DFT results

Ti<sub>6</sub>Ge<sub>2</sub>N<sub>9</sub> (P-3m1)
functional: DFT-r2SCAN
spectral width of the transparent region above the lowest plasmon frequency: 0.00 eV
hyperbolic window width ΔE: 0.19 eV
chroma: 32
lightness in CIE L*a*b* colour space: 48
a* value: 32
b* component in CIE L*a*b* color space: -2